Simulation summary

We ran DFT (r2SCAN) on a ScPt contact on CdS(000-1) and found that its interface energy is -0.56 J/m2. We ran DFT (r2SCAN) on a ZrGe contact on 6H-SiC(000-1) and found that its interface energy is 1.85 J/m2.